| Formula | Space group | System | Method | Result |
|---|---|---|---|---|
| Mg2ZrAu2Ga2 | R-3m | - | PET-MAD-S 1.6 (machine-learned potential) | elastic constant C44 53.28 GPa; Poisson's ratio (Hill average) 0.288; longitudinal speed of sound in a polycrystal 4.333 km/s; transverse speed of sound in a polycrystal 2.364 km/s; elastic Debye temperature 296.2 K |
| MgPb3Sn2S6 | P3m1 | - | GGA-PBEsol | bulk modulus 63 GPa |
| RhPt3 | Pm-3m | +2.4% equibiaxial strain in (001) | r²SCAN | volume 15.1 Å³/atom |
| Ba5Sr3Ca2Zn2 | I4mm | I4mm ordered phase, 47% dissimilar pairs | HSE | density of states within about 0.4 eV of the Fermi level 0.977 states/eV per atom |